- perovskite BaTiO3 supercell of 8 formula units with 1 Ti replaced by Y and another 1 by Nb, lowest arrangement found, stress-free, space group Cm, pseudocubic axes a ≤ b ≤ c: PBEsol on r2SCAN+rVV10 geometries (remark: not checked against measurements) mean Born effective charge Z*aa of Ba 2.77 e, avg. Ba Born effective charge (BEC, bb component) 2.77 e, ⟨Z*cc⟩ of Ba 2.84 e, mean Born effective charge Z*aa of Ti 5.79 e, avg. Ti Born effective charge (BEC, bb component) 5.79 e, ⟨Z*cc⟩ of Ti 5.24 e
- amorphous Al2O3 with a surface OH density of 7.2 nm⁻², C atom (in C2H5Zn; bonded to 3 H and C) of reacted ZnEt2 (split into C2H5Zn (on O) and C2H5 (on Al)), coverage 0.45 per nm²: r2SCAN+rVV10 (remark: one small patch, and a learned potential made the glass; the surface is metastable, as it has a lower form; other products may be lower) minimum C–H bond length 1.09 Å, longest C-H bond distance 1.10 Å, d(C–C) 1.53 Å, height above the topmost non-hydrogen atom of the adsorbate-free surface 1.4 Å
- ZrO2 + 9.38 at.% Ti (cation basis), orthorhombic Pbca, antipolar, stress-free, one quasi-random Zr29Ti3O64 cell: r2SCAN+rVV10 (remark: not checked against measurements) energy relative to the polar orthorhombic Pca2_1 phase -6.2 meV per formula unit
- perovskite (SrTiO3)_4 containing 1 substitutional Hf at Ti positions, (111) film clamped to the lattice of SrRuO3, space group P1, pseudocubic axes a ≤ b ≤ c: PBEsol (remark: the same calculation in r2SCAN+rVV10 missed its lab check; for one orientation of the dopants; the cell is polar, so this may be a frozen ferroelectric's response; r2SCAN+rVV10 missed a lab check of how strain shifts anatase's soft mode; omits the quantum motion that keeps real SrTiO3 non-polar) frequency of the a-polarised soft phonon 85 cm⁻¹, ω_soft (E ∥ b) 88 cm⁻¹, soft-mode frequency (E ∥ c) 210 cm⁻¹, soft-mode fraction of the ionic dielectric constant along a 0.58, soft-mode dielectric strength normalised to the sum over all polar phonons (E ∥ b) 0.51, soft-mode fraction of the ionic dielectric constant along c 0.23
- O interstitial in 1:1:2 (In:Ga:Zn) amorphous In-Ga-Zn oxide, at a site where it rests at charge 0 as a peroxide ion, with O bonded to Ga at 1.94 Å, Zn at 1.98 Å, Zn at 2.24 Å, and O bonded to Zn at 2.09 Å, Zn at 2.22 Å: HSE06 (remark: a learned potential made the glass; not checked against measurements, and a related check on crystals missed; a single hole may be bound too weakly; one site in one model) (0/−1) CTL below the CBM 0.69 eV, (−1/−2) CTL below the CBM 1.52 eV, (0/−1) CTL above the VBM 1.77 eV, (−1/−2) CTL above the VBM 0.94 eV
- Rb–Cs pair (neutral atoms, isolated), lowest electronic state found, positive if the Cs end is positive: scalar-relativistic r2SCAN dipole moment at a separation of 2.4 Å 1.02 D, dipole moment at a separation of 2.6 Å 1.21 D, dipole moment at a separation of 2.8 Å 1.32 D, dipole moment at a separation of 3 Å 1.36 D, dipole moment at a separation of 3.25 Å 1.38 D, dipole moment at a separation of 3.5 Å 1.42 D
- pristine W(110), surface W atom (bonded to 10 W, and to Hf of the adsorbate; 0.1 Å below the adsorbate-free surface's top heavy atom) beside intact adsorbed HfF4, coverage 0.88 per nm²: r2SCAN on r2SCAN+rVV10 geometries ground-state partial charge on W from Bader analysis -0.33 e, final-state Bader charge of W, including the core-hole charge -0.95 e
- SiH3(NiPr2) adsorbed on dried amorphous SiO2, with strained, exposed Si and 1.4 free OH per nm², coverage 0.69 per nm², reacted: split into SiC6H16N (on O) and H (on Si), 1 Si-H bond opened: r2SCAN+rVV10 (remark: this method missed its lab check; one small patch, and a learned potential made the glass; the surface is metastable, as it has a lower form; other products may be lower) reactive adsorption energy relative to the gas-phase molecule (negative = exothermic) -3.39 eV
- bare amorphous InGaZnO4 substrate, Si atom (in H8NSi3; bonded to 3 H and N; Si-N 1.77 Å) of reacted trisilylamine (split into H8NSi3 (on O and Zn) and H (on Ga)), coverage 0.86 per nm²: HSE06 ΔSCF on r2SCAN+rVV10 geometries (remark: not checked against measurements; one small patch, and a learned potential made the glass; other products may be lower) Si 2p3/2 core-level shift with respect to gaseous SiH3(NSi2H6) (its Si bound to 3 H and N) 0.60 eV
- gaseous GeOF2, name: difluorooxogermanium: ωB97M-V//ωB97X-D3(BJ) Ge 4s contribution to the orbital occupied by the extra electron at the optimized anion geometry 33 %, Ge 4p contribution to the orbital occupied by the extra electron at the optimized anion geometry 23 %, O 2p contribution to the orbital occupied by the extra electron at the optimized anion geometry 20 %, F 2p contribution to the orbital occupied by the extra electron at the optimized anion geometry 16 %, fraction of the excess-electron orbital not spanned by the occupied free-atom shells at the anion equilibrium geometry 7 %, √⟨r²⟩ of the excess-electron orbital at the anion's equilibrium structure 1.7 Å
- gaseous SiF3(OH), name: trifluoro(hydroxy)silane: B2GP-PLYP-D3(BJ)//ωB97X-D3(BJ) (remark: not checked against measurements) first vertical ionization energy 13.87 eV, adiabatic ionization energy 12.79 eV
- 0.25 ML O(hcp)/Ru(0001)-(2×2), surface Ru atom (bonded to H, O and 9 Ru; 1.1 Å below the adsorbate-free surface's top heavy atom; one of 2 alike) beside the adsorbed product of the step Ru(dmbd)(CO)3 → C9H9O3Ru* + H* (Ru(dmbd)(CO)3 dissociates at a C-H bond of one of the diene's methyls; dmbd = 2,3-dimethylbutadiene), coverage 0.99 per nm²: r2SCAN ΔSCF on r2SCAN+rVV10 geometries (remark: its lab check passed, but had no case like this; the product may have lower forms) Ru 3d5/2 BE (vs. EF, one-point calibration to experiment) 280.06 eV, Ru 3d5/2 relative binding energy (substrate line set to zero) 0.07 eV, Ru 3d5/2 XPS shift due to initial-state effects, measured from the substrate's own peak 0.14 eV, final-state contribution to the Ru 3d5/2 core-level shift relative to the substrate peak -0.07 eV